Simulation summary

formula & symmetry & system & functional & result \\
\hline
Be3MnAu3Cd & R3 & - & DFT-r2SCAN & density of states within about 0.4 eV of the Fermi energy 0.257 states/eV per atom; max. atomic spin moment m_s 3.936 Bohr magnetons \\
Sc2O3 & R-3c & -1% uniaxial strain along [1-100] & DFT-r2SCAN & E(ε) − E(0) 0.874 meV/atom; uniaxial tensile stress (negative in compression) -2.399 GPa \\